DFT results

Rb$_2$TeO$_3$ (rubidium tellurite) (No. 150) | AM05 | calculated smallest direct gap: 3.765 eV
Li$_2$Ga$_2$Se$_3$Te (No. 5) | HSE06 | calculated smallest direct gap: 2.946 eV